DFT results

Q: What does DFT-r2SCAN give for a (10-10)-oriented surface of NiAs-type SnCu (thickness t = 10.7 Å) (remark: doubtful)?
A: The mean density of states in a window of roughly ±0.2 eV centred on EF is 0.394 states/eV per atom.

Q: What does PET-OMat-S (machine-learned potential) give for a neutral Si vacancy in TaSiC2 (P63mc) (32-atom cell, from the pure elements)?
A: The defect formation energy is 3.97 eV.

Q: What does DFT-PBE give for the (110) surface of HgTe (F-43m) (9.4 Å film)?
A: The ionization energy is 4.99 eV.
In the lab, HgTe (F-43m) shows an ionisation energy of 5.5 eV (photoelectric threshold).

Q: What does PET-OMat-S (machine-learned potential) give for Ga2B2Sb3P (Fmm2)?
A: The GH is 41.67 GPa, the Young's modulus E in the Hill approximation is 104.9 GPa, the highest Γ-point phonon frequency of the simulation cell is 565.9 cm⁻¹, the formation energy referenced to the P-4m2 phases of GaBP2 and GaBSb2 is 29.79 meV atom⁻¹, the Hill-averaged Poisson ratio is 0.259 and the HV (empirical estimate) is 6.292 GPa.

Q: What does MS2 give for a neutral vacancy on the oxygen sublattice in tetragonal scheelite BiVO4 (I41/a) (24-atom simulation cell)?
A: The total magnetization of the cell is 2 μB and the maximum site-projected spin moment is 0.900 μB.

Task: estimate the PBE+D3(BJ) result for Sn3S2Se4 (Cm).
Answer: E_f -0.41 eV/atom

Task: estimate the PBE0@PBE result for a (11-20)-oriented surface of AuAgI2 (R3m) (thickness t = 9.1 Å) (remark: doubtful: the cells may differ in a second way, such as a distortion that only some of them made, so their differences needn't come from the stated change).
Answer: ionization energy 6.69 eV

Q: What does rev-vdW-DF2 give for a sheet of Ge2PBr (Pmn21) (2L)?
A: The electron affinity χ is 4.51 eV.

Q: What does PBE+D3(BJ) give for a sheet of TiSSe (P-3m1) (3L) (remark: doubtful)?
A: The ionization energy is 5.91 eV.

Task: estimate the PET-OMAD-S (machine-learned potential) result for a (11-20)-oriented surface of InAlNSb (P3m1) (thickness t = 3.9 Å).
Answer: E_surf 0.23 J/m^2

Q: What does DFT (LDA) give for a sheet of HfZrTa2Se8 (remark: doubtful: it includes the strain energy of another functional's geometry)?
A: The E_f is -0.97 eV/atom.

Task: estimate the DFT-r2SCAN result for a neutral vacancy on the lithium sublattice in orthorhombic LiMgN (24-atom simulation cell).
Answer: total magnetization of the cell 0.917 μB and maximum site-projected spin moment 0.135 μB